First-principles data

We ran DFT (PBEsol) on vanadium incorporated on the Sb sublattice (6-fold site) in rhombohedral Sb4Te3 (space group R-3m) (1 out of 16) (remark: doubtful: the moment doesn't fit the electron count, so bands are partly filled on this k-mesh) and found that its net spin moment of the cell is 2.39 μB and its largest spin moment on one atom is 2.189 μB.
We ran vdW-DF-cx on trigonal Fe5Ge (space group P-3m1) and found that its computed band gap is 0.00 eV.